compound  case  theory  remark  result
La/F co-substituted polar orthorhombic HfO₂, La at 6.25% of the cation sublattice and F at 3.12% of the anion sublattice  0 GPa, one Hf₃₀La₂O₆₂F₂ quasirandom supercell, spatially uniform +P to −P switching, tetragonal pathway  r²SCAN+rVV10  not checked against measurements; the tetragonal structure is distorted  ΔE_sw (switching barrier) 68.6 meV per formula unit; end-point energy difference of the switching path (final minus initial) at fixed dopant arrangement 14.5 meV per formula unit; half the switched polarization along c 48.4 μC cm⁻²
Gd/F co-substituted polar orthorhombic Hf₀.₅Zr₀.₅O₂, Gd at 6.25% of the cation sublattice and F at 3.12% of the anion sublattice  stress-free, one Hf₁₅Zr₁₅Gd₂O₆₂F₂ SQS, most favourable unconstrained ferroelectric reversal path identified in a cell of 32 f.u.  r²SCAN  not checked against measurements  ΔE_sw (switching barrier) 51.0 meV per formula unit
ZrO₂ (Pca2₁) doped with Ti at 6.25% of the cation sublattice  (001) film biaxially strained by -3%, one Zr₃₀Ti₂O₆₄ SQS, P reversal in 32 f.u., lowest path found, path unconstrained  r²SCAN  not checked against measurements; the path passes a structure below both polar states  ΔE_sw (switching barrier) 23.5 meV per formula unit
wurtzite ZnO with Li on 4.17% of the cation sites and Ga on 4.17% of the cation sites  stress-free, one quasi-random Zn44Li2Ga2O48 cell, lowest unconstrained path found for polarization reversal in 48 formula units  r²SCAN+rVV10  not checked against measurements  ΔE_sw (switching barrier) 62.1 meV per formula unit